How well do first-principles methods describe V2GaN (P63/mmc)?

### Lattice constant c
| source | value | notes |
|---|---|---|
| experiment | 12.93 Å | Cr2AlC type |
| PBE | 12.75 Å | calculated |
| r2SCAN | 12.73 Å | calculated |